First-principles data

Within r²SCAN, the nearest metal to an H on metal at an O vacancy holding two H (charge 0) in amorphous In-Ga-Zn oxide (In:Ga:Zn = 4:1:1) (remark: such values missed their lab check, which had only other elements; a learned potential made the glass; some sites include a lasting rearrangement of the glass) is found to have a mean absolute nuclear quadrupole coupling constant C_Q of indium-115 across 10 sites where that atom is indium of 225 MHz, a ¹¹⁵In nuclear quadrupole coupling constant C_Q (absolute value, minimum over 10 indium sites) of 75 MHz, a maximum magnitude of the ¹¹⁵In quadrupolar coupling constant C_Q over 10 In sites of 306 MHz, a 1σ width of the distribution of indium-115 quadrupolar coupling (C_Q) magnitudes over 10 In sites of 65 MHz, a size of the quadrupole coupling C_Q of ¹¹⁵In, mean over the 4 sites where it's bonded to 4 O and 1 H of 260 MHz and a size of the quadrupole coupling C_Q of ¹¹⁵In, mean over the 5 sites where it's bonded to 5 O and 1 H of 195 MHz.
Within LAK on r2SCAN geometries, a metal with a share of the trapped electrons at interstitial H (charge -1; with two electrons trapped on metals) in amorphous indium gallium zinc oxide with an atomic ratio of In:Ga:Zn = 10:1:1 (remark: such values missed their lab check, which had only other elements; a learned potential made the glass; most sites may ionize in a larger cell; some sites aren't minima in HSE06; most sites include a lasting rearrangement of the glass; most sites are probably less stable than at charge +1) is found to have a mean absolute nuclear quadrupole coupling constant C_Q of indium-115 across 43 sites where that atom is indium of 246 MHz, a ¹¹⁵In nuclear quadrupole coupling constant C_Q (absolute value, minimum over 43 indium sites) of 100 MHz, a maximum magnitude of the ¹¹⁵In quadrupolar coupling constant C_Q over 43 In sites of 530 MHz, a 1σ width of the distribution of indium-115 quadrupolar coupling (C_Q) magnitudes over 43 In sites of 94 MHz, a mean magnitude of the ¹¹⁵In quadrupolar coupling constant C_Q over the 9 sites coordinated by 3 O of 272 MHz and a mean magnitude of the ¹¹⁵In quadrupolar coupling constant C_Q over the 27 sites coordinated by 4 O of 248 MHz.
Within HSE06 on r2SCAN geometries, the metal atom (of those within 4 Å) whose 1s level changes most at interstitial H (charge +1) in amorphous In-Zn oxide (In:Zn = 5:1) (remark: such values missed their lab check, which had only other elements; a learned potential made the glass; some sites include a lasting rearrangement of the glass) is found to have a mean absolute nuclear quadrupole coupling constant C_Q of indium-115 across 21 sites where that atom is indium of 224 MHz, a ¹¹⁵In nuclear quadrupole coupling constant C_Q (absolute value, minimum over 21 indium sites) of 75 MHz, a maximum magnitude of the ¹¹⁵In quadrupolar coupling constant C_Q over 21 In sites of 347 MHz, a 1σ width of the distribution of indium-115 quadrupolar coupling (C_Q) magnitudes over 21 In sites of 84 MHz, a mean magnitude of the ¹¹⁵In quadrupolar coupling constant C_Q over the 3 sites coordinated by 4 O of 244 MHz and a mean magnitude of the ¹¹⁵In quadrupolar coupling constant C_Q over the 11 sites coordinated by 5 O of 268 MHz.
Within HSE06 on r2SCAN geometries, the nearest metal to an H on metal at an O vacancy holding one H (charge -1; with two electrons trapped on metals) in amorphous In-Ga-Zn oxide (In:Ga:Zn = 4:2:3) (remark: such values missed their lab check, which had only other elements; a learned potential made the glass; most sites may ionize in a larger cell; some sites include a lasting rearrangement of the glass; most sites are probably less stable than at charge +1) is found to have a mean absolute nuclear quadrupole coupling constant C_Q of indium-115 across 6 sites where that atom is indium of 236 MHz, a ¹¹⁵In nuclear quadrupole coupling constant C_Q (absolute value, minimum over 6 indium sites) of 157 MHz, a maximum magnitude of the ¹¹⁵In quadrupolar coupling constant C_Q over 6 In sites of 336 MHz and a 1σ width of the distribution of indium-115 quadrupolar coupling (C_Q) magnitudes over 6 In sites of 74 MHz.